Calculated properties

ruthenium metal (P63/mmc), Ta_Ru + O_i defect complex, 96-atom host supercell
functional: RPBE on rescaled r²SCAN geometries
remark: not checked against measurements; only an order of magnitude, with no vibrational entropy
base-10 logarithm of the mass-action constant for pair formation at 100 °C (dilute solution, concentrations per host atom): 8.0
base-10 logarithm of the mass-action constant for pair formation at 400 °C (dilute solution, concentrations per host atom): 4.7